DFT results

B2GP-PLYP-D3(BJ)//ωB97X-D3(BJ) predicts that the gas-phase dissociative ionization e⁻ + GeH2F → GeH2 + F⁺ + 2 e⁻ (remark: not checked against measurements) has a 0 K thermochemical limit for the reaction of 21.61 eV. a mean-field microkinetic model on r2SCAN+rVV10//rev-vdW-DF2 (worse than guessing on published processes) predicts that NiAl film growth from NiCl₂–AlH₃(N(CH₃)₃) thermal ALD cycles on NiAl(110) terminated by both aluminum and nickel (doses: 10 Pa for 2 s then 100 Pa for 10 s, with 5 s purges) (remark: this model missed its lab check; growth from the precursor alone may be false; growth, off the film's composition; the amount may depend on the film's assumed reach; the co-reactant alone keeps depositing its own metal) has a net Al deposition per ALD cycle at 200 °C of 44 atoms/nm² and a net Ni deposition per ALD cycle at 200 °C of 17 atoms/nm². HSE06 (partly with r2SCAN force constants) + T-matrix and Boltzmann transport gives the In_Al defect in zinc blende aluminum arsenide (neutral, 1e20 defects/cm³) (remark: the same calculation in r2SCAN missed its lab check) a mean inverse phonon lifetime at 0.5 THz from defect-induced force-constant changes alone of 0.00094 ns⁻¹, a mean inverse phonon lifetime at 1 THz from defect-induced force-constant changes alone of 0.019 ns⁻¹, a mean inverse phonon lifetime at 1.5 THz from defect-induced force-constant changes alone of 0.18 ns⁻¹, a mean inverse phonon lifetime at 2 THz from defect-induced force-constant changes alone of 1.7 ns⁻¹, a mean inverse phonon lifetime at 3 THz from defect-induced force-constant changes alone of 27 ns⁻¹ and a mean inverse phonon lifetime at 4 THz from defect-induced force-constant changes alone of 11 ns⁻¹. ωB97M-V//PBE0-D3(BJ) predicts that the gas-phase reaction InMe2(OiPr) + H2O → InMe2(OH) + iPrOH (remark: not checked against measurements; the saddle lies below the separated products; the reactants first form a complex; the barrier from the reactants' complex may be much higher) has a Δ‡H (one step, 298 K, from separated reactants) of -57.5 kJ/mol, a one-step free-energy barrier at T = 298 K and p = 1 bar, measured from the isolated reactants of -9 kJ/mol, a one-step free-energy barrier at T = 500 K and p = 1 bar, measured from the isolated reactants of 24 kJ/mol and a one-step free-energy barrier at T = 700 K and p = 1 bar, measured from the isolated reactants of 57 kJ/mol. ωB97M-V/SMD//B3LYP-D4 with no outer waters gives aqueous [Cd(C2H3N3)(H2O)5]²⁺ (octahedral, singlet, ligand bound by 1 ring N, protonated at ring N; ligand, in any protonation state: 1,2,4-triazole) a Cd IAO atomic charge of 1.58 e, an intrinsic atomic orbital charge on the 1,2,4-triazole ligand of 0.11 e, an IAO charge per coordinated H2O (avg.) of 0.06 e and a max q_IAO(H) of 0.432 e. PBEsol ΔSCF on HSE06 geometries gives a Si atom (bonded to 3 O at 1.65 to 1.68 Å; 1.6 Å from the defect's centre; 3.3 Å into the amorphous SiO2 from the interface) at an O vacancy (charge -1; spin moment 1 μB; 3.1 Å into the amorphous SiO2 from the interface) in a stack of a-HfO₂/a-SiO₂ stack (remark: atoms' shifts narrowly missed their lab check; one small model of the interface; the mean of any spin-split line; the frozen core made Si's shifts 12% too large in test molecules) a ΔBE (Si 2p, same atom, with defect minus without) of -2.34 eV. r2SCAN-D4//ωB97X-D3(BJ) gives gaseous PFCl⁻ (singlet, anion of: chlorofluorophosphorus) an electronic energy of the triplet state with respect to the singlet state of 0.22 eV. DFT-r2SCAN predicts that the Ta_Ga defect in zinc blende gallium arsenide has a nearest-neighbour Ta–As distance, charge state +2 of 2.48 Å, a Ta displacement from the ideal lattice site, charge state +2 of 0.09 Å, a nearest-neighbour Ta–As distance, charge state +1 of 2.51 Å, a Ta displacement from the ideal lattice site, charge state +1 of 0.08 Å, a nearest-neighbour Ta–As distance, charge state 0 of 2.52 Å and a Ta displacement from the ideal lattice site, charge state 0 of 0.04 Å. r2SCAN+rVV10 predicts that an O atom (in HO4Ru; bonded to Ru, and to 3 Ru of the surface) of reacted RuO4 (turned into HO4Ru (with H from the slab, on Ru)) on Ru(0001), with a full layer of H in fcc hollows (coverage 0.99 per nm²) (remark: other products may be lower) has a r(O-Ru) of 1.90 Å, a min. O-Ru bond length (to surface) of 2.07 Å, a maximum bond length r_max(O–Ru_surf) of 2.17 Å and a height h above the top non-H atom of the adsorbate-free slab of 1.5 Å. DD-PBE0 on HSE06 geometries predicts that the O_N defect in beta-silicon nitride (P6₃/m) (charge -2, spin 1/2, on the N site with 3 Si at a mean 1.74 Å, about C1 symmetry, nucleus: Si with 3 N at 1.80 to 1.84 Å, 2.72 Å from the atom with the most spin) (remark: this charge is never the stable one) has a spin-up minus spin-down electron count in the atom's Voronoi cell of 0.172 electrons. RPBE//rev-vdW-DF2 gives AlH₃I(ads) on Mo(110) (remark: the same calculation in rev-vdW-DF2 missed its lab check; some starts fell apart, so it may be short-lived) a formation energy relative to Al(s), HI(g) and H₂(g) of -2.79 eV. r2SCAN ΔSCF on r2SCAN+rVV10 geometries gives a C atom (in C11H25HfN3; bonded to 3 H and N; 3.0 Å above the adsorbate-free surface's top heavy atom; one of 5 alike) of reacted HfCp(NMe2)3 (turned into C11H25HfN3 (with H2 from the slab, on O)) on OH-terminated α-quartz SiO₂(0001) with 9.7 OH nm⁻² as geminal silanols (coverage 0.70 per nm²) (remark: its lab check passed, but had no case like this; other products may be lower) a C 1s core-electron binding energy (CEBE) from the adsorbate-free substrate's vacuum level on a scale anchored to one measured line of 291.83 eV. DFT (LDA) gives wurtzite AlN co-doped with Ca (16.7% of cation sites) and Ti (16.7% of cation sites) ((0001) film at +3% biaxial strain, one quasi-random Al32Ca8Ti8N48 cell) (remark: the same calculation in r2SCAN+rVV10 missed its lab check) an ε∞ perpendicular to c of 5.71 and an ε∞,∥ of 6.01. LAK on r2SCAN geometries predicts that SnO₂ (P42/mnm) with a substitutional niobium concentration of 1.7×10²¹ cm⁻³ (6.25% of the tin positions) (periodic array of neutral dopants, at the undoped r2SCAN lattice, no spin-orbit coupling) (remark: not checked against measurements; one dopant per cell can't show mixed charge states; dopant states pin the Fermi level, so the carrier count is an estimate) has a no. of mobile electrons per dopant atom of 0.07. optB88-vdW//r2SCAN+rVV10 predicts that the reaction [C4H8O]H* + Ru(EtCp)2 → [C4H8O]Ru(EtCp)* + EtCpH (Ru(EtCp)2 = bis(ethylcyclopentadienyl)ruthenium) at a full inhibitor layer of butanal (bound by butanal + H* → C4H9O*; 3.0 per nm²) on hydroxylated monoclinic ZrO2(-111), with 4.5 bridging OH per nm² (1.33 nm² cell) (remark: not checked against measurements; the separated products may be too high) has a reaction energy from the separated reactants to the separated products of 1.20 eV. LAK on r2SCAN geometries gives an O atom (bonded to 2 In and 2 Zn; 3.51 Å from the defect) at interstitial H (charge -1; as a hydroxyl; nearest metals Zn at 2.4 Å, Zn at 2.4 Å, In at 2.7 Å, In at 2.7 Å and Ga at 2.7 Å) in non-crystalline In–Ga–Zn oxide with [In]:[Ga]:[Zn] = 5:1:3 (remark: such values missed their lab check; a learned potential made the glass; it may ionize in a larger cell; metals trap two of the electrons, and in HSE06 such forms are almost never as stable as charge +1) a NQCC C_Q for ¹⁷O of -2.82 MHz.